DFT results

Mn_2 cluster on 1L-WS2 (non-reacted adsorption configuration) was studied in HSE06+D3(BJ)//r²SCAN+rVV10 (remark: the same calculation in r2SCAN+rVV10 missed its lab check; rests on an intact structure that is metastable against reacting with the surface; the program warned about an electronic state; the heaped form may be barely stable, or a saddle; its magnetic state differs between methods), where its energy of the heaped or upright form less the flat-lying form equals 0.50 eV.